cubic ZrCuF6 (Fm-3m) was studied in DFT (LDA), where its net magnetization equals 0.12 μ_B/atom.
SrBiFeNbO6 (R3) was studied in hybrid DFT (HSE06) (remark: doubtful: the cell is unstable against strain in DFT), where its second-order elastic constant C11 equals 160.5 GPa, its second-order elastic constant C12 equals 134.9 GPa, its second-order elastic constant C13 equals 42.88 GPa, its second-order elastic constant C33 equals 128.0 GPa and its second-order elastic constant C44 equals 4.55 GPa.
Ti2SiGe (Pmc21) was studied in PBEsol+DMFT, where its maximum dynamically screened moment of a d shell in the paramagnetic state equals 0.061 Bohr magnetons, its largest equal-time local magnetic moment of any d shell equals 1.642 Bohr magnetons and its effective mass enhancement equals 1.144.
InBi2 (P6/mmm) was studied in r2SCAN+D3(BJ) (remark: doubtful), where its Fermi velocity averaged over the Fermi surface equals 10.87 10⁵ m/s.